Calculated properties

formula; case; functional; remark; result
β-Si3N4(0001) with 6.0 NH2/nm² and 6.0 NH/nm²; band of the umbrella of CH3 bonded to N (6 modes per cell) at the reacting site after the step N-H* + Hf(NMe2)4 → N-Hf(NMe2)3* + HNMe2, computational cell 1.5 nm² in area; rev-vdW-DF2; "such values missed their lab check in r2SCAN+rVV10; the product may have lower forms"; harmonic wavenumber (intensity-weighted mean) 1395 cm-1
α-cristobalite SiO2(101) surface with 4.9 single silanol groups per nm²; "O atom (in C3H7AlO; bonded to C and Al; accepting an H bond from O) of the adsorbed product of the step O-AlMe(OiPr)* + H → O-Al(OiPr)* + CH4 (earlier: AlMe2(OiPr) monomer binds at O-H and loses Me as CH4), adsorption density 0.61 nm⁻²"; PBEsol ΔSCF on r²SCAN+rVV10 geometries; "its lab check passed, but had no case like this; the product may have lower forms"; "core-level O 1s binding energy (from the vacuum level of the adsorbate-free surface, calibrated to one measured line) 536.90 eV; core-level O 1s binding-energy shift (relative to the substrate's own line) -1.04 eV"
adsorption system of GaCl3 on hydroxylated ZrO2(-111) (monoclinic phase), 4.5 bridging OH nm^-2; molecular adsorption, coverage 0.75 nm⁻²; r²SCAN+rVV10; a bond of the surface opens; "net Bader charge on the adsorbate -0.14 e; vacuum level shift on adsorption 1.05 eV"
aqueous conversion of [Cu(NH3)(OH)(H2O)3]⁺ (square pyramidal, doublet) to [Cu(NH3)(OH)(H2O)2]⁺ (square planar, doublet); liquid water as the balancing species; LC-ωPBE-D3(BJ)/SMD//B3LYP-D4 with no outer waters; not checked against measurements; standard Gibbs energy change at 25 °C -2.0 kJ/mol